First-principles data

HSE06 hybrid DFT predicts that a neutral magnesium vacancy (VMg) in La2MgSi2 (P4/mbm, tetragonal) (supercell size: 30 atoms, reference: pure elements) (remark: doubtful: it includes the strain energy of another functional's geometry) has a formation enthalpy of 1.94 eV.
DFT (PBEsol) gives a neutral arsenic vacancy (VAs) (next to 4 Sc and 2 Ti) in TiSc4As5 (I4/m, tetragonal) (supercell size: 40 atoms, reference: pure elements) a formation enthalpy of 2.95 eV.
MACE-MPA-0 (machine-learned potential) gives a neutral Tm vacancy in TmAl2 (Fd-3m) (24-atom cell, Al-rich) a formation enthalpy of 0.80 eV.
HSE06 hybrid DFT predicts that a neutral F vacancy in LiF2H (R-3m) (32-atom cell, from the pure elements) (remark: doubtful: it includes the strain energy of another functional's geometry) has a formation enthalpy of 6.53 eV.
SOGGA11 gives neutral hydrogen in an interstitial position (H_i) in Sc4O5 (I4/m, tetragonal) (36-atom supercell, Sc-rich conditions) (remark: doubtful: it includes the strain energy of another functional's geometry) a formation enthalpy of 1.41 eV.
HSE06 hybrid DFT gives a neutral rhodium vacancy (VRh) (site 2 of 3) in Rh4MnLa2Ge3 (P-4m2, tetragonal) (supercell size: 30 atoms, reference: pure elements) (remark: not the ground state; doubtful: it includes the strain energy of another functional's geometry) a formation enthalpy of 2.54 eV.
SevenNet-l3i5 (machine-learned potential) predicts that a neutral gold vacancy (VAu) (next to 6 In and 3 Sc) in InAuSc (P-62m, hexagonal) (supercell size: 27 atoms, reference: pure elements) has a formation enthalpy of 0.66 eV.
MACE-MPA-0 (machine-learned potential) gives a neutral tantalum vacancy (VTa) (11-fold site) in RuTaB (Pmma, orthorhombic) (supercell size: 36 atoms, reference: pure elements) a formation enthalpy of 3.83 eV.
r²SCAN+SOC gives a neutral Sc-on-Nb antisite in Ba3ScNb2O9 (P-3m1) (45-atom cell, from the pure elements) a formation enthalpy of -2.88 eV.
DFT (PBEsol) gives a neutral niobium vacancy (VNb) (site 1 of 2) in Mo4WNb3 (P4/mmm, tetragonal) (supercell size: 32 atoms, reference: pure elements) a formation enthalpy of 4.82 eV.
DFT (PBEsol) gives a neutral S vacancy (site 1 of 2) in Sn4AsSeS2 (P2/m) (32-atom cell, from the pure elements) a formation enthalpy of 1.44 eV.
PBEsol+D3 predicts that a neutral selenium vacancy (VSe) (site 4 of 5) in Ga2In6Te3Se5 (P3m1, trigonal) (supercell size: 48 atoms, reference: pure elements) (remark: doubtful: it includes the strain energy of another functional's geometry) has a formation enthalpy of 2.80 eV.
DFT (PBEsol) gives a neutral Li interstitial in Al5As4Sb (Imm2) (30-atom cell, from the pure elements) (remark: doubtful: it includes the strain energy of another functional's geometry) a formation enthalpy of 0.36 eV.
MACE-MPA-0 (machine-learned potential) gives a neutral niobium-on-tungsten antisite defect (NbW) (site 2 of 2) in MoW2NbSe8 (Cm, monoclinic) (supercell size: 24 atoms, reference: pure elements) (remark: doubtful: it includes the strain energy of another functional's geometry) a formation enthalpy of -0.83 eV.
DFT-LDA predicts that a neutral sulfur vacancy (VS) (next to 1 Hf and 2 Zr) in Zr3HfS4Se4 (P3m1, trigonal) (supercell size: 36 atoms, reference: pure elements) (remark: doubtful: it includes the strain energy of another functional's geometry) has a formation enthalpy of 3.21 eV.
MACE-MPA-0 (machine-learned potential) gives a neutral Cl vacancy in NaMnCl3 (R-3) (30-atom cell, from the pure elements) a formation enthalpy of 2.84 eV.